A neutral V_{N} center (site 1 of 2) in Li16 N8 Nb2 O1 (space group R-3) (27-atom supercell) was studied in DFT-PBE, where its average outward displacement of the defect's nearest neighbors equals 0.100 Å and its max. displacement of host atoms equals 0.268 Å.